Computed values

Q: What does DFT-r2SCAN give for potassium at an interstitial site (K_i) in calcium fluoride (CaF2) (Fm-3m) (remark: a lower state may be missing)?
A: The unpaired electrons (charge +1) is 0.0 and the unpaired electrons (charge 0) is 1.

Task: estimate the DFT-PBEsol result for Sb_5/SiO2(101) (α-cristobalite, 2.4 OSiMe3 nm⁻², 2.4 OH nm⁻²) (unreacted with the surface) (remark: the same calculation in r2SCAN+rVV10 missed its lab check; may include a change of the surface itself; an atom lies within the surface; the flat form isn't level).
Answer: energy of the heaped or upright form less the flat-lying form -1.19 eV

Q: What does DFT-HSE06 give for hydrogen at an interstitial site adjacent to a boron-on-silicon substitution (H_i–B_Si) in hafnium silicate (HfSiO4) (I41/amd) (charge +1, spin 1/2, about C1 symmetry, nucleus: O with 1 B at 1.55 Å and 2 Hf at 2.33 to 2.46 Å, with the most spin)?
A: The net p spin on the atom (in its PAW sphere) is 0.678 electrons.

Q: What does r²SCAN+rVV10 give for a titanium-on-aluminum substitution (Ti_Al) in ordered Ga0.5Al0.5Sb (P-4m2) (an ordered alloy) (remark: the spin is unsure)?
A: The unpaired electrons (charge +1) is 0.0, the unpaired electrons (charge 0) is 1, the unpaired electrons (charge -1) is 2, the local moment on the Ti atom (charge 0, in its PAW sphere) is 0.91 μB and the local moment on the Ti atom (charge -1, in its PAW sphere) is 1.44 μB.